Calculated properties

DFT (PBE) predicts that a neutral Mg monovacancy in normal spinel Mg2TiO4 (space group Fd-3m, #227) (28-atom supercell) has a mean outward displacement of first-shell atoms from the defect site of 0.147 Å and a maximum host-atom displacement of 0.167 Å. DFT-LDA gives a neutral Zr monovacancy in rocksalt ZrAs (32-atom supercell) a mean outward displacement of first-shell atoms from the defect site of -0.108 Å and a maximum host-atom displacement of 0.108 Å. DFT (PBEsol) predicts that a neutral W vacancy in Cu2PtWO6 (space group R-3) (40-atom cell) has a mean outward displacement of first-shell atoms from the defect site of 0.016 Å and a maximum host-atom displacement of 1.240 Å. DFT (PBEsol) gives a neutral O vacancy (site 2 of 2) in NbO2 (space group I41/a) (24-atom cell) a mean outward displacement of first-shell atoms from the defect site of -0.012 Å and a maximum host-atom displacement of 0.189 Å. DFT (PBE) gives a neutral Si monovacancy (site 6 of 7) in Ge1 Si7 Ta1 W3 (space group Cm, #8) (36-atom supercell) a mean outward displacement of first-shell atoms from the defect site of 0.000 Å and a maximum host-atom displacement of 0.094 Å. DFT (PBEsol) predicts that a neutral Se monovacancy in Ge1 Sc2 Se1 Te3 (space group Imm2, #44) (35-atom supercell) has a mean outward displacement of first-shell atoms from the defect site of 0.114 Å and a maximum host-atom displacement of 0.856 Å. DFT (PBEsol) gives a neutral N monovacancy (next to 5 Nb and 1 Ta) in ordered Ta0.25Nb0.75N (space group Pmm2, #25) (32-atom supercell) a mean outward displacement of first-shell atoms from the defect site of 0.011 Å and a maximum host-atom displacement of 0.020 Å. DFT (PBE) gives neutral Sn on the Mn site in Au-Mn-Sn compound AuMnSn (space group F-43m, #216) (24-atom supercell) a mean outward displacement of first-shell atoms from the defect site of 0.049 Å and a maximum host-atom displacement of 0.073 Å.